Simulation summary

The (11-23) surface of SmFe3(BO3)4 [R32] (ending in O over 2 O, O and Sm, from the bulk band edges) was studied in r2SCAN+U (remark: 4f levels left out), where its ionization energy equals 7.06 eV. A (100)-oriented surface of Ca4P2Te [I-42d] (terminated by half a layer of Te over 2 Ca) was studied in r2SCAN+rVV10, where its empty surface states below conduction bottom equals 0.21 eV and its tensile surface stress averaged over directions equals 0.9 N/m. Within HSE06, titanium substituting for aluminum (Ti_Al) in Ru3Al2Si3 [P-1] (site multiplicity 2, Wyckoff letter i, coordinates 0.42, 0.67, 0.06) (remark: further charges may be stable) is found to have a transition level above valence band (+1/0) of 0.09 eV and a transition level below conduction band (+1/0) of 0.52 eV. Si on Ga's site in InGa7O12 [P-1] (site 2i at 0.42 0.41 0.79, in the growth that favours it most) was studied in r2SCAN with HSE06 band edges, where its formation energy with Fermi level at valence band top (charge +1) equals -2.97 eV and its formation energy with Fermi level at valence band top (charge 0) equals 0.94 eV.